First-principles data

At the WC level, Va_K⁰ in K2S [Fm-3m] (supercell size: 24 atoms) shows a net spin moment of the cell of 0.999 μB and a largest spin moment on one atom of 0.182 μB. At the r²SCAN level, Va_B⁰ (site 3 of 12) in GaB6As [C2] (supercell size: 32 atoms) shows a density of states within about 0.4 eV of the Fermi level of 0.105 states/eV per atom.